Task: estimate the HISS result for GaMg2AgO4 in I-42m.
Answer: average volume per atom 12.5 Å^3/atom